{"compound": "Pb₄S₇Sn₃", "space_group": "Cm", "method": "ωB97X", "remark": "doubtful", "calculated largest spacing between adjacent energy levels near the Fermi level [eV]": 3.934, "calculated energy separation between the highest filled and lowest empty states [eV]": 3.934}
{"compound": "Ba₂FeNbO₆", "space_group": "Fm-3m", "system": "sulfur on the oxygen site (SO), 1 in 24", "method": "vdW-DF2", "remark": "not the ground state", "total spin moment per cell [Bohr magnetons]": 20, "largest single-site spin moment (m_max) [Bohr magnetons]": 3.895}
{"compound": "Ge₈SiSn₅", "space_group": "Cm", "system": "antimony on the tin site (SbSn) (site 2 of 5), 1 in 15", "method": "HSE", "calculated energy separation between the highest filled and lowest empty states [eV]": 0.000}
{"compound": "Fe3RhCo2", "space_group": "P4/mmm", "system": "(110) surface, 6.0 Å film", "method": "HSE", "remark": "doubtful: it includes the strain energy of another functional's geometry", "specific surface energy [J m-2]": 2.48}
{"compound": "Bi₃O₁₆SbV₄", "space_group": "P2", "method": "GGA-PBEsol", "calculated energy gap [eV]": 1.93}
{"compound": "NiCu2Al3", "space_group": "P4/mmm", "method": "MS-B86bl", "DOS within ~0.4 eV of E_F [states/eV per atom]": 0.229}
{"compound": "Al₉BaPd₂", "space_group": "P6/mmm", "system": "platinum on the palladium site (PtPd), 1 in 4", "method": "r²SCAN", "substitution energy [eV]": -0.78}
{"compound": "NaNiO₂", "space_group": "P2₁/c", "method": "HSE", "a-axis length [Å]": 5.444, "b-axis length [Å]": 3.000, "cell length c [Å]": 4.972, "mass density [g/cm³]": 4.837, "average nearest-neighbor distance [Å]": 1.980, "conventional unit cell angle β [deg]": 106.0, "observed": "NaNiO2 (monoclinic low-temperature form, C2/m): density 4.72 g/cm³"}
{"compound": "AlAs₂B₂P", "space_group": "Imm2", "system": "neutral boron-on-arsenic antisite defect (BAs), 30-atom cell, from the pure elements", "method": "HSE", "remark": "doubtful: it includes the strain energy of another functional's geometry", "energy of formation [eV]": 3.46}
{"compound": "PbTe₄Y₂", "space_group": "P-1", "system": "neutral vacancy on the tellurium sublattice (VTe) (4-fold site), 35-atom cell", "method": "GGA-PBEsol", "remark": "doubtful: the moment doesn't fit the electron count, so bands are partly filled on this k-mesh", "calculated largest spacing between adjacent energy levels near the Fermi level [eV]": 0.736, "calculated energy separation between the highest filled and lowest empty states [eV]": 0.000}
{"compound": "AuIn₄Ti₅", "space_group": "P4/mmm", "system": "neutral vacancy on the indium sublattice (VIn) (site 1 of 2), 40-atom cell", "method": "r²SCAN", "DOS within ~0.4 eV of E_F [states/eV per atom]": 0.925}
{"compound": "tetragonal KNbO₃", "system": "bromine on the oxygen site (BrO) (next to 1 Nb), 1 in 18", "method": "HSE", "calculated largest spacing between adjacent energy levels near the Fermi level [eV]": 2.924, "calculated energy separation between the highest filled and lowest empty states [eV]": 0.000}
{"compound": "AsSn₃Te₂(001) slab", "space_group": "C2/m", "system": "6.6 Å film", "method": "r²SCAN", "vacuum work function [eV]": 4.72}
{"compound": "Cd₆SSe₃Te₂", "space_group": "Cm", "system": "neutral vacancy on the tellurium sublattice (VTe) (site 2 of 2), 24-atom cell, from the pure elements", "method": "HSE", "remark": "doubtful: it includes the strain energy of another functional's geometry", "energy of formation [eV]": 2.72}
{"compound": "TaWMo", "system": "(100) film, about 13 Å thick", "method": "HSEsol+SOC", "vacuum work function [eV]": 4.22}
{"compound": "rutile O₂V", "system": "titanium on the vanadium site (Ti(V)), 1 in 8", "method": "GGA-PBEsol", "DOS within ~0.4 eV of E_F [states/eV per atom]": 0.499, "degree of spin polarisation around E_F [%]": 71.85, "total spin moment per cell [Bohr magnetons]": 6.982, "largest single-site spin moment (m_max) [Bohr magnetons]": 0.917}
{"compound": "Al₅N₄P", "space_group": "Imm2", "method": "GGA-PBEsol", "calculated energy gap [eV]": 0.00}
{"compound": "La4Ag2O", "space_group": "I4/mmm", "method": "r2SCAN+rVV10+SOC", "DOS within ~0.4 eV of E_F [states/eV per atom]": 0.838}
{"compound": "Au₄InZn₃", "space_group": "Pmma", "system": "cadmium on the indium site (CdIn), 1 in 4", "method": "GGA-PBEsol", "remark": "doubtful", "DOS within ~0.4 eV of E_F [states/eV per atom]": 0.234}
{"compound": "Cd₂S₆TeZn₅", "space_group": "R3m", "system": "neutral vacancy on the sulfur sublattice (VS) (site 2 of 6), 42-atom cell", "method": "GGA-PBEsol", "calculated energy separation between the highest filled and lowest empty states [eV]": 0.000}
{"compound": "Al₄Mn₅Ta", "space_group": "P4/mmm", "system": "rhenium on the manganese site (ReMn) (site 2 of 3), 1 in 20", "method": "r2SCAN+rVV10", "DOS within ~0.4 eV of E_F [states/eV per atom]": 0.602, "degree of spin polarisation around E_F [%]": -24.67, "total spin moment per cell [Bohr magnetons]": 50.95, "largest single-site spin moment (m_max) [Bohr magnetons]": 3.348}
{"compound": "BaO₄Sc₂", "space_group": "I4₁/amd", "system": "lead on the scandium site (PbSc), 1 in 8", "method": "r²SCAN", "a-axis length [Å]": 6.735, "cell length c [Å]": 9.558, "mean dopant–neighbour distance over the 6 closest atoms [Å]": 2.396, "per-atom volume change ΔV/V_0 [%]": 2.917}
{"compound": "S₃Sc₂(001) slab", "space_group": "Fddd", "system": "16.4 Å film", "method": "r2SCAN+D3(BJ)", "specific surface energy [J m-2]": 0.78}
{"compound": "In₃Sc₂(100) slab", "space_group": "P4/m", "system": "10.6 Å film", "method": "r²SCAN", "specific surface energy [J m-2]": 1.08}